Within SCAN+rVV10, Ti5TeS3 [Cm, #8] (keeping the Zr5TeS3 lattice) (remark: doubtful: a control may not isolate what it is meant to, or may not be quite as described) is found to have a density of electronic states g(E) within roughly 0.2 eV on either side of the Fermi level of 0.673 states/eV per atom. V5S2 [I4/mmm] was studied in rVV10, where its density of electronic states g(E) within roughly 0.2 eV on either side of the Fermi level equals 0.904 states/eV per atom, its polycrystalline shear modulus in the Voigt-Reuss-Hill approximation equals 31.87 GPa, its E_VRH equals 85.11 GPa, its elastic constant C11 equals 263.5 GPa, its elastic constant C12 equals 84.06 GPa and its elastic constant C13 equals 30.29 GPa. V4Mo3 [R-3m, #166] was studied in GGA-PBEsol, where its density of electronic states g(E) within roughly 0.2 eV on either side of the Fermi level equals 0.849 states/eV per atom. Ag2CuAl2 [I4mm] was studied in HSE, where its density of electronic states g(E) within roughly 0.2 eV on either side of the Fermi level equals 0.273 states/eV per atom. MgSn3N4 [Pm-3m, #221] was studied in TM, where its density of electronic states g(E) within roughly 0.2 eV on either side of the Fermi level equals 0.209 states/eV per atom. Within HSE, Pt3Si [C2/m, #12] is found to have a density of electronic states g(E) within roughly 0.2 eV on either side of the Fermi level of 0.137 states/eV per atom. Pt6GaGe [I-42m, #121] (+0.8% biaxial strain parallel to (001)) was studied in HISS+SOC, where its density of electronic states g(E) within roughly 0.2 eV on either side of the Fermi level equals 0.404 states/eV per atom. Within GGA-PBEsol, FeRh3Al2 [P4/mmm, #123] (-1.6% biaxial strain parallel to (001)) is found to have a density of electronic states g(E) within roughly 0.2 eV on either side of the Fermi level of 0.490 states/eV per atom, a spin polarization near the Fermi level of -60.73 %, a largest atomic spin magnetic moment of 3.085 μB, a MAE per atom (> 0 for easy axis) of 0.011 meV per atom, a uniaxial magnetocrystalline anisotropy constant Ku (positive for easy axis) of 0.137 MJ/m³ and an atomic orbital magnetic moment (most magnetic element) of 0.050 μB. Within r²SCAN, Zr4NbCN4 [R3m] (+3.6% biaxial strain in the (0001) plane, other dimensions held) (remark: doubtful: the k-mesh, or the interpolation on it, may be too coarse) is found to have a density of electronic states g(E) within roughly 0.2 eV on either side of the Fermi level of 0.345 states/eV per atom. SnReS4 [P3m1, #156] was studied in rVV10, where its density of electronic states g(E) within roughly 0.2 eV on either side of the Fermi level equals 0.352 states/eV per atom, its polycrystalline shear modulus in the Voigt-Reuss-Hill approximation equals 20.72 GPa, its E_VRH equals 54.49 GPa and its Poisson's ratio (Voigt–Reuss–Hill average) equals 0.315. Zr2RuPt3Si4 [P-4m2, #115] (at p = 15 GPa) was studied in LDA, where its density of electronic states g(E) within roughly 0.2 eV on either side of the Fermi level equals 0.331 states/eV per atom. Nb4ZnC2As [P-6m2, #187] (-1.5% biaxial strain parallel to (0001)) was studied in r²SCAN, where its density of electronic states g(E) within roughly 0.2 eV on either side of the Fermi level equals 0.348 states/eV per atom, its strain energy Es equals 6.696 meV per atom and its half-trace of the in-plane stress tensor (compression negative) equals -4.701 GPa.